Computed values

crystal & symmetry & case & method & net atomic charge of Os from Bader analysis, lowest-energy state [e] & magnetic moment of the osmium atom in the minimum-energy configuration [μ_B] & defect relaxation volume in the ground state [Å3] & nearest osmium-carbon separation in the lowest-energy state [Å] \\
\hline
HfC & Fm-3m & Os migration by the vacancy mechanism, on Hf's site, paired with a vacancy of Hf & DFT (r2SCAN) & 0.25 & 0 & -8.1 & 2.06 \\